Computed values

gas-phase electron-impact dissociative ionization PHF + e⁻ → H⁺ + PF + 2e⁻ by ωB97M-V//ωB97X-D3(BJ) (remark: not checked against measurements) → minimum energy thermochemically required for the reaction at 0 K 16.57 eV
gas-phase dissociative electron attachment e⁻ + Sn(SiMe3)Cl3 → SnCl3⁻ + SiMe3 by r2SCAN-D4//ωB97X-D3(BJ) (remark: not checked against measurements) → minimum energy thermochemically required for the reaction at 0 K -1.08 eV
gas-phase dissociative electron attachment e⁻ + Sn(CH2SiMe3)Cl3 → SnCl3 + CH2SiMe3⁻ by ωB97M-V//ωB97X-D3(BJ) (remark: not checked against measurements) → minimum energy thermochemically required for the reaction at 0 K 2.16 eV
the gas-phase dissociative electron attachment e⁻ + i-C4H10 → tBu⁻ + H, parent molecule: isobutane by CCSD(T)//ωB97X-D3(BJ) (remark: not checked against measurements) → minimum energy thermochemically required for the reaction at 0 K 4.11 eV
the gas-phase dissociative ionization e⁻ + NiMe2 → NiMe + CH3⁺ + 2 e⁻ by PBE0-D3(BJ)//ωB97X-D3(BJ) (remark: not checked against measurements; a ground state's spin is unsure) → minimum energy thermochemically required for the reaction at 0 K 11.85 eV
gas-phase dissociative ionization e⁻ + Ir(acac)(C2H4) → Ir(C2H4) + acac⁺ (rearranged) + 2 e⁻, acac: acetylacetonato by r2SCAN-D4//ωB97X-D3(BJ) (remark: not checked against measurements) → minimum energy thermochemically required for the reaction at 0 K 12.24 eV
formation of the NH3⁺ fragment ion via e⁻ + Ti(NH3) → Ti + NH3⁺ + 2e⁻ in the gas phase by CCSD(T)//ωB97X-D3(BJ) (remark: not checked against measurements; a ground state's spin is unsure) → minimum energy thermochemically required for the reaction at 0 K 10.77 eV
gas-phase dissociative ionization e⁻ + SiMe → Si + CH3⁺ + 2 e⁻ by ωB97M-V//ωB97X-D3(BJ) (remark: not checked against measurements) → minimum energy thermochemically required for the reaction at 0 K 12.76 eV
formation of the N2⁺ fragment ion via e⁻ + Ni(N2) → Ni + N2⁺ + 2e⁻ in the gas phase by PBE0-D3(BJ)//ωB97X-D3(BJ) (remark: not checked against measurements) → minimum energy thermochemically required for the reaction at 0 K 16.03 eV
the gas-phase ion-pair formation e⁻ + BeI2 → BeI⁺ + I⁻ + e⁻ by ωB97M-V//ωB97X-D3(BJ) (remark: not checked against measurements) → minimum energy thermochemically required for the reaction at 0 K 9.21 eV
production of OH⁻ plus WCl3 by dissociative attachment of a free electron to vapor-phase WCl3(OH) by r2SCAN-D4//ωB97X-D3(BJ) (remark: not checked against measurements) → minimum energy thermochemically required for the reaction at 0 K 2.62 eV
SiHBr⁻ + Br dissociation channel of electron attachment to an isolated SiHBr2 molecule by r2SCAN-D4//ωB97X-D3(BJ) (remark: not checked against measurements) → minimum energy thermochemically required for the reaction at 0 K 1.50 eV
OH⁺ + RhF + 2e⁻ fragmentation channel of gas-phase RhF(OH) under electron impact by ωB97M-V//ωB97X-D3(BJ) (remark: not checked against measurements) → minimum energy thermochemically required for the reaction at 0 K 16.27 eV
production of OCH3⁻ plus CF3 by dissociative attachment of a free electron to vapor-phase CF3OCH3, parent molecule: methyl trifluoromethyl ether by r2SCAN-D4//ωB97X-D3(BJ) (remark: not checked against measurements) → minimum energy thermochemically required for the reaction at 0 K 2.71 eV
dipolar dissociation (DD) channel e⁻ + TiOBr2 → O⁻ + [TiBr2]⁺ + e⁻ (gas phase) by r2SCAN-D4//ωB97X-D3(BJ) (remark: not checked against measurements) → minimum energy thermochemically required for the reaction at 0 K 13.14 eV
the gas-phase dissociative ionization e⁻ + WBr → W⁺ + Br + 2 e⁻ by ωB97M-V//ωB97X-D3(BJ) (remark: not checked against measurements; includes a large, rough spin-orbit shift) → minimum energy thermochemically required for the reaction at 0 K 11.16 eV
AlH(NH2)⁻ + NH2 channel of dissociative attachment to AlH(NH2)2 in the gas phase by PBE0-D3(BJ)//ωB97X-D3(BJ) (remark: not checked against measurements) → minimum energy thermochemically required for the reaction at 0 K 3.52 eV
the gas-phase dissociative ionization e⁻ + MoOCl(OtBu) → MoCl(OtBu)⁺ + O + 2 e⁻ by r2SCAN-D4//ωB97X-D3(BJ) (remark: not checked against measurements) → minimum energy thermochemically required for the reaction at 0 K 13.85 eV
the gas-phase dissociative ionization e⁻ + TaF5(NMe3) → TaF5⁺ + NMe3 + 2 e⁻ by ωB97M-V//ωB97X-D3(BJ) (remark: not checked against measurements) → minimum energy thermochemically required for the reaction at 0 K 14.84 eV
gas-phase dissociative electron attachment e⁻ + WCl5(NCMe) → WCl5⁻ + MeCN, NCMe: acetonitrile by ωB97M-V//ωB97X-D3(BJ) (remark: not checked against measurements; far from the other functionals) → minimum energy thermochemically required for the reaction at 0 K -2.76 eV
gas-phase ion-pair formation e⁻ + TaCl5(NHMe2) → TaCl5⁻ + HNMe2⁺ + e⁻ by r2SCAN-D4//ωB97X-D3(BJ) (remark: not checked against measurements) → minimum energy thermochemically required for the reaction at 0 K 6.86 eV
gas-phase ion-pair formation e⁻ + GeCl(OMe) → Ge(OMe)⁺ + Cl⁻ + e⁻ by PBE0-D3(BJ)//ωB97X-D3(BJ) (remark: not checked against measurements) → minimum energy thermochemically required for the reaction at 0 K 7.31 eV
gas-phase dissociative ionization e⁻ + Ru(CO)3(thf) → Ru(CO)2(thf)⁺ + CO + 2 e⁻, thf: tetrahydrofuran by ωB97M-V//ωB97X-D3(BJ) (remark: not checked against measurements; far from the other functionals) → minimum energy thermochemically required for the reaction at 0 K 7.70 eV
gas-phase dissociative electron attachment e⁻ + CoMe → Co⁻ + CH3 by PBE0-D3(BJ)//ωB97X-D3(BJ) (remark: not checked against measurements) → minimum energy thermochemically required for the reaction at 0 K 1.48 eV
dissociative electron attachment to gas-phase YCl2I yielding Cl⁻ and YClI by PBE0-D3(BJ)//ωB97X-D3(BJ) (remark: not checked against measurements) → minimum energy thermochemically required for the reaction at 0 K 1.74 eV
gas-phase dissociative ionization e⁻ + PHMe2 → PMe2 + H⁺ + 2 e⁻ by ωB97M-V//ωB97X-D3(BJ) (remark: not checked against measurements) → minimum energy thermochemically required for the reaction at 0 K 16.85 eV
the gas-phase dissociative ionization e⁻ + FeCpH → FeCp + H⁺ + 2 e⁻ by r2SCAN-D4//ωB97X-D3(BJ) (remark: not checked against measurements; a ground state's spin is unsure) → minimum energy thermochemically required for the reaction at 0 K 16.69 eV
gas-phase ion-pair formation e⁻ + AlH2(OtBu) → AlH2⁻ + OtBu⁺ (rearranged) + e⁻ by CCSD(T)//ωB97X-D3(BJ) (remark: not checked against measurements) → minimum energy thermochemically required for the reaction at 0 K 9.91 eV
gas-phase dissociative electron attachment e⁻ + SiMe3(CF3) → SiMe3 + CF3⁻ by r2SCAN-D4//ωB97X-D3(BJ) (remark: not checked against measurements) → minimum energy thermochemically required for the reaction at 0 K 2.19 eV
gas-phase dissociative ionization e⁻ + n-C4F9 → n-C3F7⁺ + CF2 + 2 e⁻, parent molecule: nonafluorobutyl radical by PBE0-D3(BJ)//ωB97X-D3(BJ) (remark: not checked against measurements) → minimum energy thermochemically required for the reaction at 0 K 11.52 eV
gas-phase dissociative electron attachment e⁻ + GeH3Ph → GeH3 + Ph⁻ by ωB97M-V//ωB97X-D3(BJ) (remark: not checked against measurements) → minimum energy thermochemically required for the reaction at 0 K 2.59 eV
gas-phase dissociative ionization e⁻ + SnMe3(NH2) → SnMe3 + NH2⁺ + 2 e⁻ by PBE0-D3(BJ)//ωB97X-D3(BJ) (remark: not checked against measurements) → minimum energy thermochemically required for the reaction at 0 K 14.28 eV